Computed values

## In4P2AsSb (P-4m2, tetragonal), tin atom occupying an antimony lattice site, 1 in 4
PBEsol+D3(BJ) results
remark: doubtful
net spin magnetic moment per cell: 0.241 Bohr magnetons
maximum site-projected spin moment: 0.074 Bohr magnetons

## gallium(II) selenide (P-6m2, hexagonal), rhodium atom occupying a gallium lattice site (site 1 of 2), 1 in 16
TM results
remark: doubtful
net spin magnetic moment per cell: 0.222 Bohr magnetons
maximum site-projected spin moment: 0.137 Bohr magnetons

## Ga7Te10 (R32, rhombohedral), zirconium atom occupying a gallium lattice site (site 1 of 3), 1 in 14
r²SCAN results
net spin magnetic moment per cell: 0.999 Bohr magnetons
maximum site-projected spin moment: 0.501 Bohr magnetons

## Mg3Cd2ZnTe6 (P-4m2, tetragonal), antimony atom occupying a tellurium lattice site (site 2 of 3), 1 in 24
r²SCAN results
remark: doubtful
net spin magnetic moment per cell: 1 Bohr magnetons
maximum site-projected spin moment: 0.319 Bohr magnetons